DFT results

dirubidium oxide (Rb₂O) (space group P6₃/mmc, hexagonal)
functional: WC
remark: doubtful: it includes the strain energy of another functional's geometry
energy relative to the Fm3̄m phase: 12.49 meV atom⁻¹

HfSrF₆ (space group Fm3̄m, cubic), initialized in the R3̄ phase
functional: LDA
remark: doubtful: it includes the strain energy of another functional's geometry
energy relative to the Fm3̄m phase: 0.01 meV atom⁻¹